Calculations on a neutral H interstitial defect in W2SSeTe2 (P3m1) (24-atom cell, from the pure elements) with r2SCAN+rVV10 yield an energy of formation of 1.32 eV.